| Formula | Space group | System | Method | Remark | Result | experimental value |
|---|---|---|---|---|---|---|
| InAlN2 | #156 | uniaxially strained by -1.5% along [0001] | PBEsol on HSE06 bands with spin–orbit coupling | - | isotropically averaged electron mobility μ_e at 300 K 770.8 cm²/Vs; longitudinal electron mobility (parallel to stress, 300 K) 663.4 cm²/Vs; μ_n (⊥ stress, avg., 300 K) 824.5 cm²/Vs; isotropically averaged hole mobility (T = 300 K) 31.39 cm²/Vs; 300 K mobility of holes in the loading direction 0.599 cm²/Vs; average μ_h normal to the stress axis at 300 K 46.79 cm²/Vs | - |
| AlBN2 | #156 | pressurized to 6 GPa | PBEsol on HSE06 bands with spin–orbit coupling | - | isotropically averaged electron mobility μ_e at 300 K 156.4 cm²/Vs; 300 K electron mobility parallel to the basal plane 111.8 cm²/Vs; μ_n (∥ c, T = 300 K) 245.7 cm²/Vs | - |
| BeZnS2 | P3m1 | -1% uniaxial strain along [1-100] | PBEsol on HSE06 bands with spin–orbit coupling | - | isotropically averaged electron mobility μ_e at 300 K 83.33 cm²/Vs; longitudinal electron mobility (parallel to stress, 300 K) 54.68 cm²/Vs; μ_n (⊥ stress, avg., 300 K) 97.65 cm²/Vs; isotropically averaged hole mobility (T = 300 K) 59.60 cm²/Vs; 300 K mobility of holes in the loading direction 100.5 cm²/Vs; average μ_h normal to the stress axis at 300 K 39.12 cm²/Vs | - |
| MoSTe | #160 | +1% equibiaxial strain in (0001) | PBEsol on HSE06 bands with spin–orbit coupling | doubtful | isotropically averaged electron mobility μ_e at 300 K 52.12 cm²/Vs; average electron mobility μ_e parallel to the strain plane at 300 K 73.70 cm²/Vs; electron mobility perpendicular to the strained plane at 300 K 8.965 cm²/Vs; mobility of holes along the normal to the strained plane at T = 300 K 49.23 cm²/Vs | - |
| B3N2P | I-4m2 | - | PBEsol on HSE06 bands with spin–orbit coupling | - | isotropically averaged electron mobility μ_e at 300 K 485.9 cm²/Vs; 300 K electron mobility parallel to the basal plane 447.1 cm²/Vs; μ_n (∥ c, T = 300 K) 563.6 cm²/Vs; longitudinal electron mobility (parallel to stress, 300 K) 447.1 cm²/Vs; μ_n (⊥ stress, avg., 300 K) 505.3 cm²/Vs; isotropically averaged hole mobility (T = 300 K) 171.7 cm²/Vs | - |
| AlN | #136 | uniaxially strained by +3% along [110] | PBEsol on HSE06 bands with spin–orbit coupling | - | isotropically averaged electron mobility μ_e at 300 K 1077 cm²/Vs; longitudinal electron mobility (parallel to stress, 300 K) 1097 cm²/Vs; μ_n (⊥ stress, avg., 300 K) 1067 cm²/Vs; isotropically averaged hole mobility (T = 300 K) 102.5 cm²/Vs; 300 K mobility of holes in the loading direction 82.26 cm²/Vs; average μ_h normal to the stress axis at 300 K 112.6 cm²/Vs | unstrained AlN (P63mc): electron mobility 426 cm²/(V s); unstrained AlN (wurtzite, P63mc): hole mobility 14 cm²/(V s) (300 K, intrinsic) |
| delafossite AgAlO2 | #166 | +1.5% equibiaxial strain in (10-10) | PBEsol on HSE06 bands with spin–orbit coupling | - | isotropically averaged electron mobility μ_e at 300 K 113.8 cm²/Vs; average electron mobility μ_e parallel to the strain plane at 300 K 137.7 cm²/Vs; electron mobility perpendicular to the strained plane at 300 K 66.09 cm²/Vs; isotropically averaged hole mobility (T = 300 K) 14.37 cm²/Vs; mean in-plane hole mobility at 300 K (plane of strain) 11.74 cm²/Vs; mobility of holes along the normal to the strained plane at T = 300 K 19.64 cm²/Vs | - |
| BeIn2SiN4 | #121 | - | PBEsol on HSE06 bands with spin–orbit coupling | - | isotropically averaged electron mobility μ_e at 300 K 566.1 cm²/Vs; 300 K electron mobility parallel to the basal plane 560.0 cm²/Vs; μ_n (∥ c, T = 300 K) 578.4 cm²/Vs; isotropically averaged hole mobility (T = 300 K) 45.56 cm²/Vs; μ_h (⊥ c, 300 K) 42.10 cm²/Vs; c-axis hole mobility at 300 K 52.47 cm²/Vs | - |